Mn₃Pt(101̄0) slab (space group #194), slab thickness = 8.9 Å by PET-OMat-S (machine-learned potential) -> specific surface energy 2.30 J/m²
Sc3Al2N5 (space group C2/m), (100) surface, 13.2 Å film by PBEsol -> specific surface energy 3.10 J/m²